DFT results

[r2SCANh] monoclinic Mo7Ni5O26 (P2): calculated least direct gap = 3.19 eV, calculated band gap with spin-orbit coupling = 3.10 eV, density = 5.14 g/cm³, energy above competing phases = 47 meV/atom
[r2SCAN] trigonal BiGd17O27 (P3): energy of formation = -3.5 eV/atom
[PBEsol] tetragonal Be2Pd3P (P4/mmm): density = 7.58 g/cm³, states at Fermi level = 0.26 per eV per atom
[HSE06 with spin-orbit coupling] MgAl2GeAs4 (I-42m): excess of the least direct gap over the band gap by HSE06 with spin-orbit coupling = 0.26 eV, narrowing of HSE06's band gap by spin-orbit coupling = 0.09 eV
[r2SCAN+rVV10] rhombohedral ZrInTe2 (R-3m): energy of formation = -0.7 eV/atom
[derived from HSE06, and from the study of a defect (r2SCAN+rVV10, against HSE06's band edges, with one trapped carrier's self-interaction removed)] AlSBr (Pmmn), Be on Al's site: distance of the dopant's acceptor level from the nearer band edge = 1.01 eV
[r2SCAN] FeGaAlSe4 (P222), neutral Ga vacancy, Ga-rich: defect formation energy = 2.9 eV
[r2SCAN] Zr9C6As4 (R-3m), (0001) surface: work function = 5.8 eV